Q: What does LDA on rescaled PBEsol geometries give for the step running along the [1-10] direction on the (110) facet of W (tungsten) (Im-3m) (unreconstructed, one layer high, from the vicinal (5 5 -2) surface with terraces 7.9 Å wide) (remark: the same calculation in r2SCAN+rVV10 missed its lab check)?
A: The formation energy per step-edge period is 1039 meV and the E_step per unit length is 233.8 meV/Å.

Q: What does RPBE give for interstitial Al in Al3Ti (I4/mmm) (D022 structure) (remark: not checked against measurements)?
A: The E_f,eff (300 °C, stoichiometric composition) is 2.13 eV.

Q: What does transition-state theory on HSE06-D3(BJ)//r2SCAN+rVV10 give for the reaction O-H* + HfCpCl3 → O-HfCl3* + CpH (HfCpCl3 = trichloro(cyclopentadienyl)hafnium) on amorphous WO3 with 4.1 OH per nm² (a model of tungsten's native oxide) (1.46 nm² cell, gas at 10 Pa) (remark: r2SCAN+rVV10 missed its lab check on sticking probabilities; one patch of a glass that a learned potential made; with estimated vibrations)?
A: The log10 of the first-order rate constant for reaction of the adsorbed species, in s⁻¹, at 250 °C is 3.4.

Task: estimate the HSE06 on r2SCAN geometries result for an O atom (bonded to 3 Ga; 3.56 Å from the defect) at an O vacancy holding two H (charge +2; as one H on metal and a hydroxyl; the missing O was bonded to 3 Ga; nearest metals Ga at 1.8 Å, Ga at 1.9 Å, Ga at 2.4 Å, Ga at 3.1 Å and Ga at 3.5 Å) in Ga2O3 in the amorphous phase (remark: such values missed their lab check; a learned potential made the glass).
Answer: ¹⁷O quadrupole coupling constant (C_Q) 5.96 MHz

Task: estimate the optB88-vdW//rev-vdW-DF2 result for the reaction Ru(PhEt)(chd)* → Ru(cyclo[CH2CHCHCHCHCH])(PhEt)* + H* on Ru(0001) precovered with 5.0 O per nm² (1.59 nm² cell, PhEt: ethylbenzene, chd: 1,3-cyclohexadiene) (remark: the same calculation in rev-vdW-DF2 missed its lab check on clean surfaces' barriers).
Answer: ETS − EIS, with the adsorbed reactant as initial state 1.33 eV and transition-state energy relative to that on the clean surface, both referenced to the gas phase 0.38 eV

Q: What does HSE06 give for a complex of a Si vacancy and a Ge substitutional on Si in β-silicon nitride (charge -1, spin 1/2, about C1 symmetry, nucleus: Si with 4 N at 1.69 to 1.75 Å, 1.69 Å from the atom with the most spin)?
A: The Voronoi spin population of the atom is 0.000 electrons, the site-projected net spin of s character (PAW sphere) is -0.003 electrons, the l = 1 component of the spin population in the atom's PAW sphere is -0.008 electrons and the d contribution to the site's PAW-sphere spin magnetisation is 0.008 electrons.

Q: What does ωB97M-V//ωB97X-D3(BJ) give for the capture of a free electron by vapor-phase WCl5(OH) with dissociation to WCl5⁻ + OH (remark: not checked against measurements; far from the other functionals)?
A: The thermodynamic threshold (T = 0 K) is -0.88 eV.

Q: What does HSE06//r2SCAN+rVV10 give for initially clean Ge(100)-p(2×2) with buckled dimers after adsorption of 4.7 H atoms per nm² (1.28 nm² cell) (remark: r2SCAN+rVV10 missed its lab check on level shifts)?
A: The highest occupied energy level of the slab with respect to vacuum is -5.10 eV and the CBM of the slab vs. vacuum is -3.87 eV.

Q: What does r2SCAN+rVV10 give for Bi_5 cluster on Si(111):H with each top-layer Si atom bonded to one H (lowest flat-lying form) (remark: the program warned about an electronic state)?
A: The shortest Bi-Bi bond length in the cluster is 2.83 Å, the d_min(H_surf) is 3.07 Å, the cluster net charge from Bader analysis is 0.13 e, the sum of the Hirshfeld spin moments of the cluster atoms is 1.0 Bohr magnetons and the E_adh, frozen free-cluster reference (positive = bound) is 0.67 eV.

Q: What does RPBE//rev-vdW-DF2 give for the reaction Ir(acac)3* + O* → Ir(acac)2* + CH3C(O)2CHC(CH3)O* on Ir(111) (acac: acetylacetonate) (remark: the path may rise further; the barrier may be far too high, as the path may not begin at the reactant's lowest pose; only an estimate, as no saddle converged)?
A: The reaction barrier referenced to the separately adsorbed reactants is 1.76 eV.

Q: What does HSE06 on r2SCAN geometries give for an O atom (bonded to 1 In, 1 Ga and 1 Zn; 2.16 Å from the defect) at an O vacancy holding one H (charge +1; as H on metal; the missing O was bonded to 2 In and 1 Ga; nearest metals Ga at 1.7 Å, In at 2.1 Å, Zn at 3.3 Å, In at 3.4 Å and In at 3.6 Å) in low-density amorphous InGaZnO4 (4.75 g/cm³) (remark: such values missed their lab check; a learned potential made the glass; includes a lasting rearrangement of the glass)?
A: The ¹⁷O quadrupole coupling constant (C_Q) is 4.25 MHz.

Q: What does ωB97M-V without VV10//ωB97X-D3(BJ) give for gaseous GaCl2(OiPr) (name: dichloro(isopropoxo)gallium)?
A: The permanent dipole moment is 1.89 D.